DFT results

* NbTi₂C₂ (R-3m): r2SCAN+SOC mean atomic volume 12.4 Å^3/atom